We ran r2SCAN+D3(BJ) on an As atom occupying a Te lattice site (As_{Te}) (site 2 of 3) in HfPt3Se5Te3 (P3m1) (1 in 9) and found that its substitution energy is 0.6 eV.
When Al substituting for Zn in CdZnS2 (I-4m2) (1 in 8) is calculated with r2SCAN+rVV10, the substitution energy is 0.7 eV.
When a Pt atom occupying a Ge lattice site (Pt_{Ge}) in Mn3Ge (Pm-3m) (1 in 8) is calculated with PBEsol, the substitution energy is 0.1 eV.
We ran BEEF-vdW on a Se atom occupying a Cl lattice site (Se_{Cl}) in Fr2PtCl6 (Fm-3m) (1 in 24) (remark: doubtful: it includes the strain energy of another functional's geometry) and found that its substitution energy is 2.2 eV.
When S substituting for P in Pd5ZnP (P4/mmm) (1 in 4) is calculated with HSE06, the substitution energy is 1.1 eV.
When a Rh atom occupying a Ga lattice site (Rh_{Ga}) in zinc-blende GaN (F-43m) (1 in 16) is calculated with r2SCAN, the substitution energy is 4.9 eV.
We ran r2SCAN on P substituting for N (4-fold site) in Li4Ca3Si2N6 (C2/m) (1 in 12) and found that its substitution energy is 1.7 eV.
We ran PBEsol on a Se atom occupying a Te lattice site (Se_{Te}) in InTe-II (1 in 16) (remark: doubtful) and found that its substitution energy is -0.2 eV.